DFT results

Calculations on Mo3Fe3AlGe (Pm) with DFT-PBE yield an average distance from the Al site to its 12 nearest neighbors of 2.711 Å.

Calculations on AlRh (C2/m) with DFT-PBE yield an average distance from the Al site to its 12 nearest neighbors of 2.734 Å.